Computed values

Y2TiMoO8 (I-4) by HSE06+BSE → binding energy of the lowest direct exciton 0.886 eV, refractive index at 589 nm with excitons 2.212
Ba2MgB2O6 (R-3m) by HSE06+BSE → binding energy of the lowest direct exciton 0.687 eV, refractive index at 589 nm with excitons 1.899